Compound; Space group; Case; Functional; Remark; Result
tetragonal Hf₃Rh₂Ti; #99; under biaxial strain of -2.25% in the (001) plane, other dimensions fixed; TASK; -; density of states within about 0.2 eV of the Fermi energy 0.524 states/eV per atom
tetragonal BaPtSn₃; #107; -; HISS+SOC; -; density of states within about 0.2 eV of the Fermi energy 0.260 states/eV per atom
monoclinic MoTe₆V₂; #12; -0.75% [010] uniaxial strain; HSE06+D3(BJ); doubtful; density of states within about 0.2 eV of the Fermi energy 0.235 states/eV per atom
Cu; Fm-3m; +1% uniaxial strain along [110]; MS-PBEl; -; "density of states within about 0.2 eV of the Fermi energy 0.297 states/eV per atom; ⟨v_F⟩ 10.97 10⁵ m/s; strain energy per atom 0.532 meV atom⁻¹; uniaxial tensile stress (negative in compression) 1.012 GPa"